First-principles data

1. FeSb2O6 (P42/mnm), (100) surface, 4.7 Å film: LDA (remark: doubtful: it includes the strain energy of another functional's geometry) surface energy γ 1.29 J/m^2
2. orthorhombic SrEuAg2Cu2Ge4 (C222): r²SCAN calculated energy band gap 0.00 eV